Simulation summary

| compound | case | theory | remark | result |
|---|---|---|---|---|
| α-cristobalite SiO2(101) surface with 4.9 NH2/nm² | band of the antisymmetric Hf-Cl stretch of Cl bonded to Hf (one mode per cell) at the reacting site after the step N-H* + HfCl4 → N-HfCl3* + HCl, 1.6 nm² cell | HSE06-D3(BJ) | one of several forms of this termination; the product may have lower forms | mean length of the stretching bonds 2.408 Å |
| chlorine-covered 2×1 silicon (001) surface | band of the Ge-Cl stretch of Cl bonded to Ge (one mode per cell) at the reacting site before the step GeH4(g) + Cl* → GeH3* + HCl(g) (at a surface Ge atom next to Si), 2.4 nm² cell | r2SCAN+rVV10 | - | mean length of the stretching bonds 2.167 Å; Cartesian force constant between the bond's two atoms (along the bond) 12.6 eV/Å² |